compound & symmetry & system & method & DFT+U+V bandgap E_g (PBEsol functional) [eV] \\
\hline
monoclinic CuMg2V2O8 & P21/c & element: Cu & PBEsol+U+V (U and V by linear response) & 3.16 \\
triclinic Fe7Ti5O18 & P1 & element: Fe & PBEsol+U+V (U and V by linear response) & 2.78 \\